## a-SiO2 slab with 4.1 surface OH per nm², reaction O-[C3H9Si]* + Ru(EtCp)2 → O-Ru(EtCp)* + [C3H9Si]EtCp (Ru(EtCp)2 = bis(ethylcyclopentadienyl)ruthenium) at a full inhibitor layer of (diethylamino)trimethylsilane (bound by SiMe3(NEt2) + H* → SiC3H9* + C4H11N; 2.8 per nm²), less one molecule per cell,, 1.45 nm² cell
ωB97M-V//r2SCAN+rVV10 results
remark: not checked against measurements; a higher saddle may lie on the way; from a constrained structure, not a true saddle; one patch of a glass that a learned potential made; the slab has a lower form
transition-state energy (relative to the separated reactants): 3.01 eV
activation barrier (from the adsorbed state): 3.94 eV

## non-crystalline Si3N4 with 4.3 surface NH2 and 4.3 surface NH per square nanometer, reaction N-H* + TiCl4 → N-TiCl3* + HCl at a full inhibitor layer of acetylacetone (enol) (bound by Hacac + NH2* → C5H7O2* + NH3; 3.4 per nm²), less one molecule per cell,, 1.16 nm² cell
optB88-vdW//r2SCAN+rVV10 results
remark: not checked against measurements; its edge-sharing tetrahedra may be unusually reactive; one patch of a glass that a learned potential made; the slab has a lower form
transition-state energy (relative to the separated reactants): 0.92 eV
activation barrier (from the adsorbed state): 2.06 eV
reaction energy (from the separated reactants to the adsorbed products): 0.78 eV
reaction energy (from the separated reactants to the separated products): 0.48 eV

## clean (110) facet of W, reaction HfCp(NMe2)3 → C11H22HfN3* + H* (by C-H scission; HfCp(NMe2)3 = (cyclopentadienyl)tris(dimethylamido)hafnium) at a full inhibitor layer of butylamine (bound by BuNH2 → C4H10N* + ½ H2; 6.1 per nm²), 1.48 nm² cell
optB88-vdW//r2SCAN+rVV10 results
remark: not checked against measurements; from a constrained structure, not a true saddle; the inhibitors move aside, over an unknown barrier
transition-state energy (relative to the separated reactants): 7.56 eV
activation barrier (from the adsorbed state): 8.36 eV
shift of the transition-state energy by the inhibitor (inhibited less uninhibited surface, each at its best site): 10.08 eV

## clean (0001) facet of Ru, reaction Ru(EtCp)2 → C14H17Ru* + H* (by C-H scission; Ru(EtCp)2 = bis(ethylcyclopentadienyl)ruthenium) at a full inhibitor layer of isopropanol (bound by iPrOH → C3H7O* + ½ H2; 3.8 per nm²), less one molecule per cell,, 1.57 nm² cell
rev-vdW-DF2//r2SCAN+rVV10 results
remark: not checked against measurements; a lower path may exist; the inhibitors move aside, over an unknown barrier; the top may be a constrained point on the way into the layer
transition-state energy (relative to the separated reactants): 0.95 eV
activation barrier (from the adsorbed state): 1.44 eV
shift of the transition-state energy by the inhibitor (inhibited less uninhibited surface, each at its best site): 2.78 eV

## a-Al2O3 slab with 7.2 surface OH per nm², reaction MoF6 → MoF5* + F* at a full inhibitor layer of bis(dimethylamino)dimethylsilane (bound by SiMe2(NMe2)2 + H* → SiC4H12N* + C2H7N; 1.8 per nm²), 1.11 nm² cell
optB88-vdW//r2SCAN+rVV10 results
remark: not checked against measurements; from a constrained structure, not a true saddle; one patch of a glass that a learned potential made; other bonds change too; the slab has a lower form; the top may be a constrained point on the way into the layer
transition-state energy (relative to the separated reactants): -0.42 eV
shift of the transition-state energy by the inhibitor (inhibited less uninhibited surface, each at its best site): 1.21 eV

## amorphous-phase HfO2, reaction Hf-O + NH3 → Hf-NH2 + H-O of one molecule with one Hf-O bond, at one 2.25 Å bond picked as typical, with the attacked Hf bonded to 6 O, and the leaving O to 3 Hf at angles of 106° and 140° to the bond
r2SCAN+rVV10 results
remark: barely checked against measurements; a learned potential made the glass; other bonds change too; probably about 0.2 eV too low, to judge by coupled cluster on molecules; the search is unsure in glasses with a metal; the attacked bond doesn't fully break
transition-state energy (relative to the free gas and the empty glass): 2.42 eV